According to PBEsol+U, As substituting for S in a sheet of Cu2WS4 (25% As) (remark: doubtful: the moment doesn't fit the electron count, so bands are partly filled on this k-mesh) has a net magnetic moment of the simulation cell (spin only) of 0.673 Bohr magnetons and a largest local magnetic moment (spin contribution) of 0.123 Bohr magnetons. At the DFT (PBEsol) level, selenium on the phosphorus site (Se_P) in Al3PAsSb (space group P3m1) (1 out of 4) (remark: doubtful) shows a net magnetic moment of the simulation cell (spin only) of 0.331 Bohr magnetons and a largest local magnetic moment (spin contribution) of 0.012 Bohr magnetons. At the PBE+D3(BJ) level, silicon on the boron site (Si_B) in calcite LuBO3 (space group R-3c) (1 out of 6) shows a net magnetic moment of the simulation cell (spin only) of 1 Bohr magnetons and a largest local magnetic moment (spin contribution) of 0.677 Bohr magnetons. According to DFT (r2SCAN), a neutral arsenic vacancy (V_As) (site 2 of 2) in Ga4PAs3 (space group Pmm2) (32-atom simulation cell) (remark: doubtful: the moment doesn't fit the electron count, so bands are partly filled on this k-mesh) has a net magnetic moment of the simulation cell (spin only) of 0.549 Bohr magnetons and a largest local magnetic moment (spin contribution) of 0.057 Bohr magnetons. According to DFT (LDA), nitrogen on the oxygen site (N_O) (6-fold site) in TiZrSr2O6 (space group I4/m) (with 16.7% nitrogen) has a net magnetic moment of the simulation cell (spin only) of 1 Bohr magnetons and a largest local magnetic moment (spin contribution) of 0.255 Bohr magnetons. At the DFT (r2SCAN) level, a neutral zinc-on-titanium antisite (Zn_Ti) in Ti3Zn2O8 (space group R-3m) (26-atom simulation cell) shows a net magnetic moment of the simulation cell (spin only) of 2 Bohr magnetons and a largest local magnetic moment (spin contribution) of 0.320 Bohr magnetons. According to DFT (r2SCAN), a neutral lithium vacancy (V_Li) in Li4PH (space group C2/c) (24-atom simulation cell) (remark: doubtful) has a net magnetic moment of the simulation cell (spin only) of 0.500 Bohr magnetons and a largest local magnetic moment (spin contribution) of 0.109 Bohr magnetons. At the mBJ level, a neutral germanium vacancy (V_Ge) (site 2 of 2) in Ge3Si3N8 (space group C2) (28-atom simulation cell) shows a net magnetic moment of the simulation cell (spin only) of 4 Bohr magnetons and a largest local magnetic moment (spin contribution) of 0.578 Bohr magnetons. According to WC, a neutral selenium vacancy (V_Se) in a sheet of HfSSe (36-atom simulation cell) (remark: doubtful) has a net magnetic moment of the simulation cell (spin only) of 0.366 Bohr magnetons and a largest local magnetic moment (spin contribution) of 0.028 Bohr magnetons. At the AM05 level, a neutral chlorine vacancy (V_Cl) in Ca3AsCl3 (space group Pm-3m) (28-atom simulation cell) shows a net magnetic moment of the simulation cell (spin only) of 0.999 Bohr magnetons and a largest local magnetic moment (spin contribution) of 0.065 Bohr magnetons. According to DFT (PBEsol), germanium on the aluminum site (Ge_Al) (site 2 of 4) in Al4GaPSb4 (space group R3m) (1 out of 16) (remark: doubtful: the moment doesn't fit the electron count, so bands are partly filled on this k-mesh) has a net magnetic moment of the simulation cell (spin only) of 0.558 Bohr magnetons and a largest local magnetic moment (spin contribution) of 0.082 Bohr magnetons. At the DFT (PBE) level, Al substituting for Si in Mg2SiO4 (space group Fd-3m) (1 in 8) shows a net magnetic moment of the simulation cell (spin only) of 1 Bohr magnetons and a largest local magnetic moment (spin contribution) of 0.076 Bohr magnetons. At the vdW-DF2 level, germanium on the aluminum site (Ge_Al) (site 2 of 4) in Al7P3As4 (space group C2) (1 out of 14) (remark: doubtful) shows a net magnetic moment of the simulation cell (spin only) of 0.323 Bohr magnetons and a largest local magnetic moment (spin contribution) of 0.052 Bohr magnetons. At the DFT (LDA) level, a neutral V-on-Ti antisite in TiVO4 (space group Cmmm) (24-atom cell) shows a net magnetic moment of the simulation cell (spin only) of 4.992 Bohr magnetons and a largest local magnetic moment (spin contribution) of 0.956 Bohr magnetons. At the PW91 level, a neutral molybdenum vacancy (V_Mo) in MoTaMg2O6 (space group R3) (40-atom simulation cell) (remark: not the ground state) shows a net magnetic moment of the simulation cell (spin only) of 6 Bohr magnetons and a largest local magnetic moment (spin contribution) of 1.522 Bohr magnetons. According to DFT (r2SCAN), a neutral niobium vacancy (V_Nb) in NbTaLi2O6 (space group R3) (40-atom simulation cell) has a net magnetic moment of the simulation cell (spin only) of 5 Bohr magnetons and a largest local magnetic moment (spin contribution) of 0.877 Bohr magnetons. At the r²SCAN+D3(BJ) level, zinc on the lithium site (Zn_Li) in Li2Se (space group Immm) (12.5% Zn-doped, under +0.5% (110) epitaxial strain) (remark: doubtful: the moment doesn't fit the electron count, so bands are partly filled on this k-mesh) shows a net magnetic moment of the simulation cell (spin only) of 0.765 Bohr magnetons and a largest local magnetic moment (spin contribution) of 0.205 Bohr magnetons. According to DFT (LDA), antimony on the silicon site (Sb_Si) (site 1 of 2) in ScSi2TaO8 (space group I-4m2) (1 out of 6) (remark: doubtful) has a net magnetic moment of the simulation cell (spin only) of 0.000 Bohr magnetons and a largest local magnetic moment (spin contribution) of 0.000 Bohr magnetons. According to DFT (LDA), neutral interstitial germanium (Ge_i) in SnGeS4 (space group P3m1) (24-atom simulation cell) (remark: doubtful) has a net magnetic moment of the simulation cell (spin only) of 0.353 Bohr magnetons and a largest local magnetic moment (spin contribution) of 0.072 Bohr magnetons. According to vdW-DF2, Sn substituting for Y in YF3 (space group Pm-3m) (1 in 8) (remark: doubtful) has a net magnetic moment of the simulation cell (spin only) of 0.457 Bohr magnetons and a largest local magnetic moment (spin contribution) of 0.171 Bohr magnetons. At the PBE+D4 level, magnesium on the lithium site (Mg_Li) in LiNa3I4 (space group P-43m) (1 out of 4) (remark: doubtful: the moment doesn't fit the electron count, so bands are partly filled on this k-mesh) shows a net magnetic moment of the simulation cell (spin only) of 0.746 Bohr magnetons and a largest local magnetic moment (spin contribution) of 0.116 Bohr magnetons. According to DFT (PBE), a neutral F vacancy (site 2 of 2) in RbBF4 (space group Cmcm) (36-atom cell) has a net magnetic moment of the simulation cell (spin only) of 1 Bohr magnetons and a largest local magnetic moment (spin contribution) of 0.303 Bohr magnetons. At the r²SCAN+rVV10 level, O substituting for N (site 6 of 8) in GeSi5N8 (space group Pm) (1 in 24) (remark: doubtful) shows a net magnetic moment of the simulation cell (spin only) of 0.000 Bohr magnetons and a largest local magnetic moment (spin contribution) of 0.000 Bohr magnetons. At the PBE+D3(BJ) level, a neutral cadmium vacancy (V_Cd) in H2CdO2 (space group P-3m1) (biaxially strained by -1.6% in the (0001) plane (ordered-cell indices), supercell of 45 atoms) shows a net magnetic moment of the simulation cell (spin only) of 1.997 Bohr magnetons and a largest local magnetic moment (spin contribution) of 0.070 Bohr magnetons. According to DFT (LDA), germanium on the gallium site (Ge_Ga) in GaIn3Se3S (space group P3m1) (1 out of 4) (remark: doubtful: the moment doesn't fit the electron count, so bands are partly filled on this k-mesh) has a net magnetic moment of the simulation cell (spin only) of 0.761 Bohr magnetons and a largest local magnetic moment (spin contribution) of 0.098 Bohr magnetons. At the WC level, a neutral Bi vacancy in ScBiAl2O6 (space group R3) (40-atom cell) (remark: doubtful) shows a net magnetic moment of the simulation cell (spin only) of 0.164 Bohr magnetons and a largest local magnetic moment (spin contribution) of 0.007 Bohr magnetons. According to DFT (LDA), rubidium on the cesium site (Rb_Cs) in CuCs2F6 (space group Fm-3m) (with 25% rubidium) has a net magnetic moment of the simulation cell (spin only) of 2 Bohr magnetons and a largest local magnetic moment (spin contribution) of 0.491 Bohr magnetons. At the PBE+D3(BJ) level, antimony on the selenium site (Sb_Se) (next to 3 Mo) in MoWSe4 (space group P-6m2) (1 out of 16) (remark: doubtful) shows a net magnetic moment of the simulation cell (spin only) of 0.329 Bohr magnetons and a largest local magnetic moment (spin contribution) of 0.036 Bohr magnetons. According to DFT (r2SCAN), a neutral carbon interstitial (C_i) in NiPtCo2 (space group Pmmm) (32-atom simulation cell) (remark: doubtful) has a net magnetic moment of the simulation cell (spin only) of 38.63 Bohr magnetons. According to DFT (r2SCAN), neutral interstitial magnesium (Mg_i) in rocksalt MgSe (space group Fm-3m) (32-atom simulation cell) (remark: doubtful: the moment doesn't fit the electron count, so bands are partly filled on this k-mesh) has a net magnetic moment of the simulation cell (spin only) of 0.889 Bohr magnetons and a largest local magnetic moment (spin contribution) of 0.027 Bohr magnetons. According to DFT (PBEsol), Al substituting for Si (site 2 of 4) in SiO2 (space group P1) (1 in 8) has a net magnetic moment of the simulation cell (spin only) of 1 Bohr magnetons and a largest local magnetic moment (spin contribution) of 0.172 Bohr magnetons. According to DFT (PBE), a neutral oxygen vacancy (V_O) (site 2 of 4) in Ti2SrBaO6 (space group P4mm) (30-atom simulation cell) (remark: doubtful: the moment doesn't fit the electron count, so bands are partly filled on this k-mesh) has a net magnetic moment of the simulation cell (spin only) of 1.136 Bohr magnetons and a largest local magnetic moment (spin contribution) of 0.137 Bohr magnetons.